When a 2D form of tetragonal lithium hydroxide (space group P4/nmm) (2-layer) is calculated with HSE06+D4, the electron affinity (EA) is 0.75 eV.